Calculated properties

We ran HSE06 hybrid DFT on a (10-14)-oriented NZP-type SrZr4(PO4)6 surface (outermost layer O, subsurface ZrO, from the bulk band edges) and found that its E_vac − E_VBM is 8.38 eV. We ran r2SCAN+U on a (201)-oriented Mg4MnO5 surface in C2/m (outermost layer half a plane of O, subsurface Mg and O) and found that its displacement of surface oxygen atoms away from the middle of the slab is 0.08 Å. When Eu incorporated on the Sr sublattice (Eu_Sr) in Sr2Sc2(B2O5)(BO3)2 in P-1 is calculated with r2SCAN with HSE06 band edges, the zero-phonon line for electron capture in charge state +1 is 3.57 eV, the Franck-Condon shift d_FC for capture of an electron by a center of charge +1 is 0.86 eV, the average phonon energy for electron capture in charge state +1 is 67 meV, the lower limit of the Huang-Rhys parameter for electron capture at q = +1 is 12.9, the classical activation energy for non-radiative electron capture by a centre of charge +1 is 2.14 eV and the emission peak energy for radiative electron capture in charge state +1 is 2.71 eV. When the Y-O pair (Y_Al–O_i) in α-alumina is calculated with HSE06 hybrid DFT (remark: Y_Al–O_i(-2) is lower with its parts further apart), the E_bind ((Y_Al-O_i)′′ from Y_Al^{×} + O_i′′, positive if bound) is 0.87 eV.